Simulation summary

When the reaction RuCpEt(CO)2 → C9H9O2Ru* + H* (by C-H scission; RuCpEt(CO)2 = dicarbonyl(cyclopentadienyl)(ethyl)ruthenium) on clean Mo(110) (supercell area 1.12 nm², p_gas = 10 Pa) is calculated with transition-state theory on r²SCAN+rVV10 (remark: this method missed its lab check on sticking probabilities; with estimated vibrations), the log10 of the net rate per site in s⁻¹, ignoring competing reactions (150 °C) is 4.2, the log10 of the net rate per site in s⁻¹, ignoring competing reactions (250 °C) is 4.2, the log10 of the net rate per site in s⁻¹, ignoring competing reactions (350 °C) is 4.1 and the log10 of the net rate per site in s⁻¹, ignoring competing reactions (450 °C) is 4.1. We ran rev-vdW-DF2 on the band of the scissor of CH2 bonded to C and S (one mode per cell) at the reacting site after the step EtSH → SEt* + H* (EtSH dissociates at a bond to H) on clean Cu(111) (supercell cross-section 0.9 nm²) (remark: not checked against measurements; the product may have lower forms) and found that its infrared intensity (per cell, field normal to the surface) is 0.1 km/mol.